Calculated properties

Compound & Symmetry & System & Functional & Remark & Result \\
\hline
HgCu$_2$SiS$_2$Se$_2$ (110) & Fmm2, no. 42 & 5.6 Å thick & DFT (PBEsol) & - & ionization energy 5.68 eV \\
ZrHf$_3$O$_8$ & C2/m, no. 12 & V$_\text{Hf}^{0}$ defect (site 2 of 2), relative to the pure elements, supercell of 36 atoms & DFT (PBEsol) & - & formation energy 17.67 eV \\
Mg2GeSe4 & I-42m & - & hybrid DFT (HSE06) & - & volume 27.8 Å³ per atom \\
ZnSiCS & P3m1, no. 156 & - & DFT-LDA & - & volume 13.5 Å³ per atom \\
Ti8NbWN10 & Cmmm & - & DFT (PBEsol) & - & density of states within about 0.4 eV of the Fermi level 0.436 states/eV per atom \\
SnAg$_6$Sb & P4/mmm, no. 123 & Ga$_\text{Sn}$ defect, 1 of 4 replaced & DFT (r2SCAN) & - & density of states within about 0.4 eV of the Fermi level 0.277 states/eV per atom \\
InZnMg$_3$ (001) & C2/m, no. 12 & 9.3 Å thick & DFT (r2SCAN) & - & calculated band gap 0.00 eV \\
AlCo$_3$Zr$_2$ & P6$_3$/mmc, no. 194 & Pt$_\text{Co}$ defect, 16.7% Pt doping & optB86b-vdW & doubtful: the average over energy may be far from the value at the Fermi level itself, and can even change the other way & density of states within about 0.4 eV of the Fermi level 0.962 states/eV per atom \\